First-principles data

LDA on r2SCAN+rVV10 geometries predicts that a free-standing (001) slab of polar orthorhombic (Pca21) Hf0.5Zr0.5O2 with 6 cation layers (polar c axis, alternating Hf/Zr planes, 1 × (F⁻ added to the positive face, O → F on the negative face) per 26 Å² surface cell) (remark: not checked against measurements; rough, as the bare film leaves this phase) has a reaction energy per pair of surface charges added to the bare film, consuming HF and releasing H2O (negative = favorable) of -1.855 eV.